Calculations on the reaction Hf(NMe2)4 → Hf(NMe2)3* + NMe2* (Hf(NMe2)4 = tetrakis(dimethylamido)hafnium) at a full inhibitor layer of 3-hexyne (bound by hexyne → C6H9* + ½ H2; 3.4 per nm²), less one molecule per cell, on W (110), bare (A = 1.48 nm² per cell) with r2SCAN+rVV10 yield a TS bond length of the reacting Hf–N pair of 3.02 Å and a TS bond length of the reacting N–W pair of 3.42 Å.